Simulation summary

Formula; System; Functional; dav(Hf–O_ligand) [Å]; ⟨r(Hf–OOH)⟩ [Å]; Mean Hf–O(H2O) bond length [Å]; nHB donated to outer-shell waters; Number of hydrogen bonds accepted from outer-sphere water molecules
Hf(NO₃)(OH)(H₂O)₅²⁺ (aq); "dodecahedral, singlet, ligand bound by 2 O; ligand, in any protonation state: nitrate"; B3LYP-D4/C-PCM with 12 explicit outer waters; 2.354; 2.034; 2.228; 9; 2